Calculated properties

According to HSE06, ordered Sr0.5Ca0.5Al2O4 (Imm2, #44) has a computed direct band gap of 6.34 eV.